Calculated properties

r²SCAN with independent particles and HSE06's gap, at 589 nm predicts that LiCaC2N [Cm] (gap: HSE06, wavelength: 589, thickness: 500) has a real part of the complex refractive index at 589 nm of 2.25 and a birefringence at 589 nm of 0.787.
r²SCAN with independent particles and HSE06's gap, at 589 nm predicts that tetragonal LaCu2BS4 [I-42m, no. 121] (gap: HSE06, wavelength: 589, thickness: 500) has a real part of the complex refractive index at 589 nm of 3.07 and a birefringence at 589 nm of 0.291.